Within one-shot HSE06 on r²SCAN+rVV10 orbitals and geometries, a freestanding (101)-oriented tetragonal HfO2 (P42/nmc) thin film with a thickness of 6 cation layers (indexed on a 3.6 × 3.6 × 5.2 Å cell, with 2 H2O taken up on each face, doped with 1 Al for Hf and 1 interstitial H per 45 Å² cell, dopants in the outermost cation layer at the face with the lower vacuum level before doping) (remark: not checked against measurements; the doped film is only metastable; sensitive to the arrangement of H; the k-mesh can miss a band edge) is found to have an ionisation energy (face with the higher vacuum level before doping) of 7.65 eV, an ionisation energy (face with the lower vacuum level before doping) of 7.31 eV, an electron affinity (face with the higher vacuum level before doping) of 1.49 eV, an electron affinity (face with the lower vacuum level before doping) of 1.14 eV and a calculated band gap (counting any surface states) of 6.2 eV.
solid CB4F6O (SMILES [O+]#C[B-](B(F)F)(B(F)F)B(F)F) (molecular solid, space group: P21/c, formula units per primitive cell: 8) was studied in rev-vdW-DF2 (remark: this method missed its lab check on differences between like compounds; probably too high, as the crystal has no thermal expansion or disorder), where its sublimation entropy at 298 K and 1 bar equals 211 J/(mol K).